Computed values

Calculations on ScBN2 [P-6m2, No. 187] with DFT-PBEsol (remark: without LO-TO splitting) yield an ω_max(Γ) of 850 cm-1.

Calculations on HfZr3S8 [P-4m2, No. 115] with DFT-PBEsol (remark: without LO-TO splitting) yield an ω_max(Γ) of 372 cm-1.